crystal & space group & functional & result \\
\hline
Y2Co2Ge3 & No. 63 & r²SCAN & volume 17.8 Å³ per atom \\
Ba(N3)Cl & P21/m & r²SCAN & shear modulus 19.2 GPa; Young's modulus 49.4 GPa; Poisson ratio 0.29; density 3.67 g/cm³; hydrostatic bulk modulus 37.5 GPa; universal anisotropy index 0.63 \\
LaMgSn & No. 194 & r²SCAN & interband ε2 (0.5 eV) 2.8; interband ε2 (0.75 eV) 20; interband ε2 (1 eV) 22; interband ε2 (1.25 eV) 25; interband ε2 (1.5 eV) 24; interband ε2 (2 eV) 20 \\
Ba2IrPdAl4 & No. 38 & r²SCAN & states at Fermi level with spin-orbit coupling 0.56 per eV per atom \\
Ba3Pd2Sn4 & No. 12 & r²SCAN & states at the Fermi level 0.51 per eV per atom \\
Sr2Au4InSi3 & No. 115 & r²SCAN & interband ε2 (0.5 eV) 55; interband ε2 (0.75 eV) 26; interband ε2 (1 eV) 17; interband ε2 (1.25 eV) 15; interband ε2 (1.5 eV) 14; interband ε2 (2 eV) 16 \\
B2 VMn & - & r²SCAN & bulk modulus 89 GPa \\
BiCuPdS3 & No. 19 & r2SCAN shifted to the HSE06 gap & refractive index at long wavelengths 3.82; electronic permittivity 14.6; refractive index at 589 nm 4.76; birefringence at long wavelengths 0.372; birefringence at 589 nm 1.119; onset of direct absorption at 1 per μm 1.45 eV \\
Ba2In4Ga3Bi & No. 115 & r²SCAN & states at the Fermi level 0.32 per eV per atom \\
SmTbO2Se & No. 156 & r²SCAN & energy of formation -3.40 eV per atom \\
Sr2FeScAsO3 & No. 129 & r2SCAN shifted to the HSE06 gap & refractive index at long wavelengths 2.62; electronic permittivity 6.88; refractive index at 589 nm 3.29; birefringence at long wavelengths 0.442; birefringence at 589 nm 1.523; onset of direct absorption at 1 per μm 1.32 eV \\
Sc2PdSi3 & No. 69 & r²SCAN & nearest neighbours (Si–Si) 2.29 Å; nearest neighbours (Pd–Si) 2.31 Å; nearest neighbours (Sc–Si) 2.93 Å; nearest neighbours (Sc–Pd) 2.97 Å \\